{"compound": "c-indium(III) oxide", "system": "vanadium substitutional on In, C2-symmetric In site, charge +2, no free-carrier scattering, 1e20 defects/cm³", "method": "r2SCAN + T-matrix and Boltzmann transport", "remark": "this method missed its lab check on dopants that give free carriers; the defect's scattering is probably a little low", "lattice thermal conductivity at 300 K (with only the defect's force-constant change) [W/(m K)]": 11.2}
{"compound": "4H-silicon carbide", "space_group": "P6₃mc", "system": "Ta_C defect, 4H polytype, quasi-cubic (k) C site, charge +1, Ta relaxed off the site, no free-carrier scattering, 1e20 defects/cm³, averaged over directions", "method": "r2SCAN + T-matrix and Boltzmann transport", "remark": "this method missed its lab check on dopants that give free carriers", "lattice thermal conductivity at 300 K (with only the defect's mass change) [W/(m K)]": 134}
{"compound": "zinc(II) oxide", "system": "Zr_Zn defect, charge +2, no free-carrier scattering, 1e20 defects/cm³, averaged over directions", "method": "HSE06 (partly with r2SCAN force constants) + T-matrix and Boltzmann transport", "remark": "the same calculation in r2SCAN missed its lab check on dopants that give free carriers; the change in the bonds probably reaches beyond the atoms calculated", "lattice thermal conductivity at 300 K (with only the defect's mass change) [W/(m K)]": 51.4}
{"compound": "gallium(III) nitride", "system": "Sc_Ga defect, neutral, 1e20 defects/cm³, averaged over directions", "method": "r2SCAN + T-matrix and Boltzmann transport", "remark": "this method missed its lab check", "lattice thermal conductivity at 300 K (free paths limited by boundaries to 20 nm) [W/(m K)]": 19.6, "lattice thermal conductivity at 300 K (free paths limited by boundaries to 100 nm) [W/(m K)]": 51.0, "lattice thermal conductivity at 300 K (free paths limited by boundaries to 1000 nm) [W/(m K)]": 106}
{"compound": "boron nitride", "space_group": "F4̄3m", "system": "Ga_B defect, neutral, 1e20 defects/cm³", "method": "HSE06 (partly with r2SCAN force constants) + T-matrix and Boltzmann transport", "remark": "the same calculation in r2SCAN missed its lab check", "lattice thermal conductivity at 300 K (with only the defect's mass change) [W/(m K)]": 382, "lattice thermal conductivity at 300 K (with only the defect's force-constant change) [W/(m K)]": 608}
{"compound": "β-silicon nitride", "space_group": "P6₃/m", "system": "Se_N defect, 2c (on the threefold axis) N site, charge +1, no free-carrier scattering, 1e20 defects/cm³, averaged over directions", "method": "PBEsol (partly with r2SCAN force constants) + T-matrix and Boltzmann transport", "remark": "the same calculation in r2SCAN missed its lab check on dopants that give free carriers; the defect's scattering is probably a little low; this method makes the pure crystal's conductivity far too high", "lattice thermal conductivity at 300 K (free paths limited by boundaries to 20 nm) [W/(m K)]": 17.3, "lattice thermal conductivity at 300 K (free paths limited by boundaries to 100 nm) [W/(m K)]": 32.6, "lattice thermal conductivity at 300 K (free paths limited by boundaries to 1000 nm) [W/(m K)]": 50.9}
{"compound": "indium(III) nitride", "system": "Al_In defect, neutral, 1e20 defects/cm³", "method": "HSE06 (partly with r2SCAN force constants) + T-matrix and Boltzmann transport", "remark": "the same calculation in r2SCAN missed its lab check", "lattice thermal conductivity at 300 K (perpendicular to c) [W/(m K)]": 71.3, "lattice thermal conductivity at 300 K (along c) [W/(m K)]": 74.7}
{"compound": "cubic diamond (carbon)", "system": "W_C defect, neutral, 2 unpaired electrons", "method": "PBEsol (partly with r2SCAN force constants) + T-matrix and Boltzmann transport", "remark": "the same calculation in r2SCAN missed its lab check; leaves out scattering by the defect's spin or reorientation; rough, as it's largely extrapolated to long waves; from a small supercell, whose images affect the defect strongly", "lattice thermal conductivity at 300 K (1e21 defects/cm³) [W/(m K)]": 76.6}
{"compound": "gallium antimonide", "system": "In_Ga defect, neutral, 1e20 defects/cm³", "method": "PBEsol (partly with r2SCAN force constants) + T-matrix and Boltzmann transport", "remark": "the same calculation in r2SCAN missed its lab check; the host's gap nearly or wholly closes in this functional", "lattice thermal conductivity at 300 K (with only the defect's mass change) [W/(m K)]": 25.8, "lattice thermal conductivity at 300 K (with only the defect's force-constant change) [W/(m K)]": 26.2}
{"compound": "zinc blende boron phosphide", "space_group": "F4̄3m", "system": "Sb_B defect, neutral", "method": "HSE06 (partly with r2SCAN force constants) + T-matrix and Boltzmann transport", "remark": "the same calculation in r2SCAN missed its lab check; rough, as its electronic state depends on the k-points", "lattice thermal conductivity at 300 K (1e17 defects/cm³) [W/(m K)]": 530, "lattice thermal conductivity at 300 K (1e18 defects/cm³) [W/(m K)]": 500, "lattice thermal conductivity at 300 K (1e19 defects/cm³) [W/(m K)]": 366, "lattice thermal conductivity at 300 K (1e20 defects/cm³) [W/(m K)]": 134}
{"compound": "β-Ga2O3", "space_group": "C2/m", "system": "Fe on Ga's site, octahedral Ga site, charge +2, 3 unpaired electrons, no free-carrier scattering, 1e20 defects/cm³, averaged over directions", "method": "r2SCAN + T-matrix and Boltzmann transport", "remark": "this method missed its lab check on dopants that give free carriers; leaves out scattering by the defect's spin or reorientation; the change in the bonds probably reaches beyond the atoms calculated", "lattice thermal conductivity at 300 K (with only the defect's mass change) [W/(m K)]": 18.7}
{"compound": "indium(III) phosphide", "system": "Hᵢ defect, charge -1, no free-carrier scattering", "method": "HSE06 (partly with r2SCAN force constants) + T-matrix and Boltzmann transport", "remark": "the same calculation in r2SCAN missed its lab check on dopants that give free carriers; the defect's scattering is probably a little low; rough, as an atom is too loosely held to be harmonic; rough, as it relaxed to another structure than r2SCAN's; that move may be an artifact of one k-point", "lattice thermal conductivity at 300 K (1e17 defects/cm³) [W/(m K)]": 71.1, "lattice thermal conductivity at 300 K (1e18 defects/cm³) [W/(m K)]": 66.8, "lattice thermal conductivity at 300 K (1e19 defects/cm³) [W/(m K)]": 48.3, "lattice thermal conductivity at 300 K (1e20 defects/cm³) [W/(m K)]": 20.8, "lattice thermal conductivity at 300 K (1e21 defects/cm³) [W/(m K)]": 5.08}